compound & system & theory & remark & result \\
\hline
GaN(101̄0) surface carrying 18.3 adsorbed fluorine atoms per nm², with no adsorbates beforehand & periodic surface cell, 0.99 nm² in area & r2SCAN+rVV10 & a rebuilt layer, which a real surface needn't reach & mean Bader charge on the unmodified surface, lifted Ga bonded to 4 added F 1.55 e; mean Bader charge on the modified surface, lifted Ga bonded to 4 added F 2.04 e; avg. Ga–N backbond length, pre-modification (only bonds left intact, raised surface Ga with 4 added F attached) 1.809 Å; mean interatomic distance r(Ga–N) in the modified structure for intact back bonds of outward-displaced surface Ga coordinated by 4 added F 1.868 Å \\
hydroxylated m-HfO₂(1̄11) [2.3 terminal + 2.3 bridging OH nm⁻², 3.1 OH nm⁻² → F] & periodic surface cell, 1.31 nm² in area & r2SCAN+rVV10 & - & mean net atomic charge (Bader) before modification, surface Hf that gains 1 added F neighbors 2.72 e; mean net atomic charge (Bader) after modification, surface Hf with 1 added F neighbours 2.75 e; initial mean bond distance to back-bonded O neighbors, intact bonds, for surface Hf that takes up 1 added F 2.154 Å; mean d(Hf–O) of intact back bonds, post-modification, surface Hf with 1 added F 2.154 Å \\
initially pristine α-quartz SiO₂(0001) siloxane surface in which 7.0 oxygen atoms per nm² have each been exchanged for 2 Cl & periodic surface cell, 1.44 nm² in area & r2SCAN+rVV10 & a rebuilt layer, which a real surface needn't reach & mean Bader charge on the unmodified surface, lifted Si bonded to 2 added Cl 3.35 e; mean Bader charge on the modified surface, lifted Si bonded to 2 added Cl 3.22 e; avg. Si–O backbond length, pre-modification (only bonds left intact, raised surface Si with 2 added Cl attached) 1.609 Å; mean interatomic distance r(Si–O) in the modified structure for intact back bonds of outward-displaced surface Si coordinated by 2 added Cl 1.610 Å \\
initially bare Cu(111), after adsorbing 9.1 Br per nm² & 0.66 nm² cell & r2SCAN+rVV10 & a rebuilt layer, which a real surface needn't reach & mean Bader charge on the unmodified surface, lifted Cu bonded to 4 added Br -0.03 e; mean Bader charge on the modified surface, lifted Cu bonded to 4 added Br 0.54 e; bond length d_avg before modification (unbroken backbonds to Cu neighbors, lifted surface Cu coordinated to 4 added Br) 2.518 Å; post-modification mean bond distance of intact back bonds to Cu for lifted surface Cu coordinated by 4 added Br 2.586 Å \\